First-principles data

Calculations on a W<sub>Mo</sub> center (site 1 of 3) in VMo<sub>3</sub>S<sub>3</sub>Te<sub>5</sub> (P1) (1 out of 6) with HSE06 yield a DOS near E<sub>F</sub> (about ±0.4 eV) of 0.226 states/eV per atom.
Calculations on SrIrSi3 (Fmm2) with PBEsol yield a mean atomic volume of 18.0 Å^3/atom.
Calculations on the (111) facet of Fe (Fm-3m) (film 7.9 angstroms in thickness) with MEAM (force field) yield a surface energy γ of 2.09 J/m2. Experimentally, Fe (Im-3m) has a mean surface energy of 1.95 J/m² (in ultra high vacuum or helium).
With WC, we obtain for a v<sub>Ta</sub><sup>×</sup> center in TaTi<sub>3</sub>N (Pm-3m) (supercell size: 40 atoms) a DOS near E<sub>F</sub> (about ±0.4 eV) of 0.766 states/eV per atom.
Calculations on NbAl3 (Pm-3m) with r2SCAN yield a DOS near E<sub>F</sub> (about ±0.4 eV) of 0.471 states/eV per atom.
Calculations on Cr<sub>3</sub>RbCs<sub>2</sub>Se<sub>6</sub> (Cm) with HSE06 yield a mean separation ⟨d⟩ between rubidium and its 6 closest neighbors of 3.469 Å and a mean separation ⟨d⟩ between cesium and its 6 closest neighbors of 3.488 Å.
With r2SCAN+D3(BJ)-ATM, we obtain for the (010) facet of VNbC (C2/m) (film 6.0 angstroms in thickness) a theoretical bandgap energy of 0.00 eV.
Calculations on a Sc<sub>Y</sub><sup>×</sup> center in Sc<sub>2</sub>YN<sub>3</sub> (P-3m1) (24-atom simulation cell, with respect to the elemental phases) with LAK (remark: doubtful: it includes the strain energy of another functional's geometry) yield a formation energy E<sub>f</sub> of -0.61 eV.
Calculations on Pt<sub>3</sub>Ti<sub>3</sub>Sc<sub>2</sub>Y (Amm2) with PBEsol yield an E<sub>form</sub> of -0.83 eV/atom.
Calculations on the (100) facet of CrV<sub>5</sub> (Cmmm) (film 4.1 angstroms in thickness) with r2SCAN yield a DOS near E<sub>F</sub> (about ±0.2 eV) of 1.483 states/eV per atom.
With optB88-vdW, we obtain for the (10-10) facet of Ga<sub>3</sub>RhCa<sub>3</sub>Ge<sub>2</sub> (P-62m) (film 5.9 angstroms in thickness) (remark: doubtful: it includes the strain energy of another functional's geometry) a surface energy γ of 1.10 J/m2.
Calculations on a Gd<sub>La</sub> center in T′-CuLa<sub>2</sub>O<sub>4</sub> (I4/mmm) (1 out of 10) with PBEsol yield a DOS near E<sub>F</sub> (about ±0.4 eV) of 0.256 states/eV per atom, a spin polarisation of the electronic states near the Fermi level of 7.99 %, a cell spin magnetic moment of 6.987 μ_B and a largest local spin magnetic moment μ<sub>spin</sub> of 6.844 μ_B.